1. vapor-phase conversion of PtCl₂(CO)₂ and SiH₂I₂ into PtClI(CO)₂ and SiH₂ClI by exchange of ligands: r2SCAN-D4//ωB97X-D3(BJ) (remark: not checked against measurements) molar reaction enthalpy Δ_rH at T = 298 K -47.4 kJ mol⁻¹
2. gas-phase reaction RuCp2 + HF → RuCpF + CpH: ωB97M-V//PBE0-D3(BJ) (remark: not checked against measurements) ΔH(298 K) of reaction 252.2 kJ mol⁻¹, G(products) − G(reactants) at 298 K and 1 bar 231 kJ mol⁻¹, G(products) − G(reactants) at 500 K and 1 bar 218 kJ mol⁻¹, G(products) − G(reactants) at 700 K and 1 bar 206 kJ mol⁻¹
3. gas-phase reaction AlI3 + H2S → AlI2(SH) + HI: CCSD(T)//PBE0-D3(BJ) (remark: not checked against measurements) ΔH(298 K) of reaction 32.2 kJ mol⁻¹
4. gas-phase reaction Sb(SiMe3)3 + H2O → Sb(SiMe3)2(OH) + SiHMe3: r2SCAN-D4//PBE0-D3(BJ) (remark: not checked against measurements) ΔH(298 K) of reaction 54.9 kJ mol⁻¹
5. gas-phase reaction Rh(CH2CHCHCH2)Cp → RhCp + CH2CHCHCH2: CCSD(T)//PBE0-D3(BJ) (remark: not checked against measurements) enthalpy change for the reaction at 298 K 351.6 kJ mol⁻¹
6. the gas-phase reaction WCl4 + NH3 → WCl3(NH2) + HCl: ωB97M(2)//PBE0-D3(BJ) (remark: not checked against measurements) ΔH(298 K) of reaction 39.8 kJ mol⁻¹
7. vapor-phase conversion of CuCl and SiH₂I₂ into CuI and SiH₂ClI by exchange of ligands: CCSD(T)//ωB97X-D3(BJ) (remark: not checked against measurements) molar reaction enthalpy Δ_rH at T = 298 K -53.8 kJ mol⁻¹
8. gas-phase reaction Si(OEt)4 + H2S → Si(OEt)3(SH) + EtOH: r2SCAN-D4//PBE0-D3(BJ) (remark: not checked against measurements) ΔH(298 K) of reaction 56.6 kJ mol⁻¹
9. gas-phase reaction Al(MeCp) → Al + MeCp: ωB97M-V//PBE0-D3(BJ) (remark: not checked against measurements) enthalpy change for the reaction at 298 K 392.5 kJ mol⁻¹
10. gas-phase protolysis Rh(cod)Cp + HCl → Rh(cod)Cl + CpH, cod: 1,5-cyclooctadiene: r2SCAN-D4//ωB97X-D3(BJ) (remark: the same calculation in ωB97M-V missed its lab check on transition metals' reaction enthalpies) molar reaction enthalpy Δ_rH at T = 298 K 73.4 kJ mol⁻¹
11. vapor-phase conversion of AlH(CH₃)₂ and SiH₂Cl₂ into Al(CH₃)₂Cl and SiH₃Cl by exchange of ligands: r2SCAN-D4//ωB97X-D3(BJ) (remark: not checked against measurements) molar reaction enthalpy Δ_rH at T = 298 K -80.4 kJ mol⁻¹
12. the gas-phase reaction In(OiPr) → In(OH) + propene: PBE0-D3(BJ) (remark: not checked against measurements) ΔH(298 K) of reaction 67.8 kJ mol⁻¹, molar reaction entropy Δ_rS_m at 298 K and 1 bar 161 J/(mol K)
13. gas-phase reaction Ru(C2H5)Cp(CO) + SiH3NHSiH3 → RuH(N(SiH3)2)(C2H5)Cp(CO), second reactant: a molecular model of an imide bridge; surface modeled: silicon nitride: PBE0-D3(BJ)//ωB97X-D3(BJ) (remark: not checked against measurements; a species has a lower, rearranged form) molar reaction enthalpy Δ_rH at T = 298 K 41.7 kJ mol⁻¹
14. gas-phase reaction Si(CH3)3(OC(CH3)(CHC(CH3)(O))) → Si(CH3)3(OC(CH2)(CHC(CH3)(O))) + H: optB88-vdW//PBE0-D3(BJ) (remark: not checked against measurements) enthalpy change for the reaction at 298 K 361.4 kJ mol⁻¹
15. gas-phase reaction CH3C(CH2)NC(CH3)NC(CH3)CH3 → CH3C(CH2)NCNC(CH3)CH3 + CH3: ωB97M(2)//PBE0-D3(BJ) (remark: not checked against measurements) enthalpy change for the reaction at 298 K 356.1 kJ mol⁻¹
16. gas-phase reaction Si(CH3)3(N(CH3)2) + Si(OH)2(OSiH3)2 → Si(CH3)3(OSi(OH)(OSiH3)2) + HN(CH3)2, second reactant: a molecular model of a geminal silanol; surface modeled: silica: PBE0-D3(BJ)//ωB97X-D3(BJ) (remark: not checked against measurements) molar reaction enthalpy Δ_rH at T = 298 K -73.6 kJ mol⁻¹
17. gas-phase reaction AlCl2(NEtMe) → AlCl2(NHMe) + C2H4: CCSD(T)//PBE0-D3(BJ) (remark: not checked against measurements) ΔH(298 K) of reaction 73.3 kJ mol⁻¹
18. gas-phase reaction Al(CH3CH(CH2)CH3)2(hfac) → Al(CH3CH(CH2)CH3)(hfac)(CH3) + CH3CHCH2, hfac: hexafluoroacetylacetonate: RPBE//PBE0-D3(BJ) (remark: not checked against measurements) enthalpy change for the reaction at 298 K 26.8 kJ mol⁻¹
19. gas-phase reaction AlBr3 + HF → AlFBr2 + HBr: ωB97M(2)//PBE0-D3(BJ) ΔH(298 K) of reaction -21.5 kJ mol⁻¹
20. reaction InCl₃(g) + SiH₂Cl₂(g) → In(SiHCl₂)Cl₂(g) + HCl(g): PBE0-D3(BJ)//ωB97X-D3(BJ) (remark: not checked against measurements) molar reaction enthalpy Δ_rH at T = 298 K 58.5 kJ mol⁻¹
21. reaction TiCl₄(g) + SiH₄(g) → Ti(SiH₃)Cl₃(g) + HCl(g): PW6B95-D3(BJ)//ωB97X-D3(BJ) (remark: not checked against measurements) molar reaction enthalpy Δ_rH at T = 298 K 154.2 kJ mol⁻¹
22. the gas-phase reaction Al(N(CH3)2)2(CH3) → Al(N(CH3)2)(CH3) + N(CH3)2: CCSD(T)//PBE0-D3(BJ) (remark: not checked against measurements) enthalpy change for the reaction at 298 K 386.1 kJ mol⁻¹
23. gas-phase reaction NH3 → NH2 + H: r2SCAN-D4//PBE0-D3(BJ) (remark: not checked against measurements) enthalpy change for the reaction at 298 K 430.3 kJ mol⁻¹
24. gas-phase reaction La(OiPr)3 + NH3 → La(NH2)(OiPr)2 + iPrOH: CCSD(T)//PBE0-D3(BJ) (remark: not checked against measurements) ΔH(298 K) of reaction 89.5 kJ mol⁻¹